compound  case  method  remark  result
Si(100)-(2×1):Cl with Cl–Si–Si–Cl dimers  surface Cl atom (bonded to Si, and to Hf of the adsorbate; 0.1 Å below the adsorbate-free surface's top heavy atom; one of 2 alike) beside intact adsorbed HfF4, adsorbed at a surface density of 0.85 × 10¹⁴ per cm²  r²SCAN+rVV10  at best metastable, as a reacted form is lower  r(Cl-Si) 2.11 Å; interatomic distance of the Cl-Hf bond (substrate to adsorbate) 2.92 Å
bare (-111) surface of monoclinic HfO₂  Cl atom (in Cl3Si; bonded to Si, and to Hf of the surface; one of 2 alike) of reacted SiCl4 (split into Cl3Si (on Hf and O) and Cl (on Hf)), adsorbed at a surface density of 0.76 × 10¹⁴ per cm²  r²SCAN+rVV10  other products may be lower  r(Cl-Si) 2.06 Å; Cl–Hf(surf) bond length 3.07 Å; vertical distance above the highest heavy atom of the adsorbate-free surface 1.8 Å
adsorbate-free CoSi₂(111) cut to expose an intact Si-Co-Si sandwich layer  Cl atom (bonded to Si and Co of the surface) of reacted GeCl4 (split into Cl3Ge (on Co and Si) and Cl (on Co and Si)), adsorbed at a surface density of 0.91 × 10¹⁴ per cm²  r²SCAN+rVV10  other products may be lower  Cl–Si(surf) bond length 2.15 Å; Cl–Co(surf) bond length 2.40 Å; vertical distance above the highest heavy atom of the adsorbate-free surface 1.6 Å
bare Co(0001)  Cl atom (in Cl2Si; bonded to Si) of reacted SiHCl3 (split into Cl2Si (on Co), H (on Co) and Cl (on Co)), coverage 1.19 per nm²  r²SCAN+rVV10  other products may be lower  r(Cl-Si) 2.05 Å; vertical distance above the highest heavy atom of the adsorbate-free surface 3.7 Å
a-SiO₂ (4.1 Si-CH₃/nm²)  Cl atom (bonded to Si of the surface) of reacted Cl2 (split into CH3Cl (with CH3 from the slab, with no bond to the surface) and Cl (on Si)), adsorbed at a surface density of 0.69 × 10¹⁴ per cm²  r²SCAN+rVV10  one small patch, and a learned potential made the glass; other products may be lower  Cl–Si(surf) bond length 2.02 Å; vertical distance above the highest heavy atom of the adsorbate-free surface 0.4 Å
clean Ru(0001)  Cl atom (in Cl2Si; bonded to Si, and to Ru of the surface) of reacted SiH2Cl2 (split into Cl2Si (on Ru) and 2 × H (on Ru)), adsorbed at a surface density of 0.99 × 10¹⁴ per cm²  r²SCAN+rVV10  other products may be lower  r(Cl-Si) 2.20 Å; Cl–Ru(surf) bond length 2.52 Å; vertical distance above the highest heavy atom of the adsorbate-free surface 2.6 Å
pristine AlN (10-10) facet  Cl atom (in ClH2Si; bonded to Si, and to Al of the surface) of reacted SiH2Cl2 (split into ClH2Si (on Al and N) and Cl (on Al)), adsorbed at a surface density of 1.08 × 10¹⁴ per cm²  r²SCAN+rVV10  other products may be lower  r(Cl-Si) 2.29 Å; Cl–Al(surf) bond length 2.28 Å; vertical distance above the highest heavy atom of the adsorbate-free surface 2.1 Å
(2×2)-O_fcc/Ir(111) at θ_O = 0.25  Cl atom (in CH3Cl2Si; bonded to Si, and to Ir of the surface) of reacted SiMeCl3 (split into CH3Cl2Si (on Ir and O) and Cl (on Ir)), adsorbed at a surface density of 0.98 × 10¹⁴ per cm²  r²SCAN+rVV10  other products may be lower  r(Cl-Si) 2.16 Å; Cl–Ir(surf) bond length 2.48 Å; vertical distance above the highest heavy atom of the adsorbate-free surface 1.3 Å
clean Al(111)  Cl atom (bonded to Si, and to Al of the surface; one of 2 alike) of intact adsorbed SiH2Cl2, adsorbed at a surface density of 0.91 × 10¹⁴ per cm²  r²SCAN+rVV10  partly dissociated, with a bond stretched by over 18%; at best metastable, as a reacted form is lower  r(Cl-Si) 2.45 Å; Cl–Al(surf) bond length 2.34 Å; vertical distance above the highest heavy atom of the adsorbate-free surface 2.6 Å
clean NiSi(010) (Pnma setting, b the shortest axis)  Cl atom (in C2H6ClSi; bonded to Si, and to Ni of the surface) of reacted SiMe2Cl2 (split into C2H6ClSi (on Ni and Si) and Cl (on Si)), adsorbed at a surface density of 0.89 × 10¹⁴ per cm²  r²SCAN+rVV10  the thin slab distorts; the surface is metastable, as it has a lower form; other products may be lower  r(Cl-Si) 2.17 Å; Cl–Ni(surf) bond length 2.42 Å; vertical distance above the highest heavy atom of the adsorbate-free surface 2.5 Å
bare α-Al2O3(0001)  Cl atom (in Cl5Si2; bonded to Si; one of 2 alike) of reacted Si2Cl6 (split into Cl5Si2 (on Al and O) and Cl (on Al)), coverage 0.73 per nm²  r²SCAN+rVV10  other products may be lower  r(Cl-Si) 2.03 Å; vertical distance above the highest heavy atom of the adsorbate-free surface 4.7 Å
clean W(110)  Cl atom (in ClSi; bonded to Si) of reacted Si2Cl6 (split into ClSi (on W), Cl2Si (on W) and 3 × Cl (on W)), adsorbed at a surface density of 0.88 × 10¹⁴ per cm²  r²SCAN+rVV10  other products may be lower  r(Cl-Si) 2.05 Å; vertical distance above the highest heavy atom of the adsorbate-free surface 3.9 Å
MgO(111) after surface hydroxylation, with 13.1 OH/nm² in bridging positions  Cl atom (bonded to Si; one of 2 alike) of intact adsorbed SiCl4, adsorbed at a surface density of 1.09 × 10¹⁴ per cm²  r²SCAN+rVV10  a bond of the surface opens  r(Cl-Si) 2.10 Å; vertical distance above the highest heavy atom of the adsorbate-free surface 3.5 Å
clean β-Si₃N₄(0001) slab  Cl atom (bonded to Si) of intact adsorbed SiCl4, adsorbed at a surface density of 0.67 × 10¹⁴ per cm²  r²SCAN+rVV10  the surface is metastable, as it has a lower form; at best metastable, as a reacted form is lower  r(Cl-Si) 2.09 Å; vertical distance above the highest heavy atom of the adsorbate-free surface 3.5 Å
amorphous InGaZnO₄ with 6.9 OH groups/nm²  Cl atom (in Cl4Si2; bonded to Si; one of 4 alike) of the adsorbed product of the step O-H* + O-Si(SiCl3)Cl2* → (O)2Si(SiCl3)Cl* + HCl (earlier: Si2Cl6 binds at O-H and loses Cl as HCl; SiCl3 = trichlorosilyl), adsorbed at a surface density of 0.86 × 10¹⁴ per cm²  r²SCAN+rVV10  one small patch, and a learned potential made the glass; the surface is metastable, as it has a lower form; the product may have lower forms  r(Cl-Si) 2.04 Å; vertical distance above the highest heavy atom of the adsorbate-free surface 3.7 Å
clean Mo(110)  Cl atom (bonded to Si, and to Mo of the surface; one of 3 alike) of intact adsorbed SiHCl3, adsorbed at a surface density of 0.89 × 10¹⁴ per cm²  r²SCAN+rVV10  at best metastable, as a reacted form is lower  r(Cl-Si) 2.05 Å; Cl–Mo(surf) bond length 2.77 Å; vertical distance above the highest heavy atom of the adsorbate-free surface 2.8 Å
bare RuAl(110)  Cl atom (bonded to Si) of intact adsorbed SiMeCl3, coverage 1.00 per nm²  r²SCAN+rVV10  at best metastable, as a reacted form is lower  r(Cl-Si) 2.04 Å; vertical distance above the highest heavy atom of the adsorbate-free surface 5.5 Å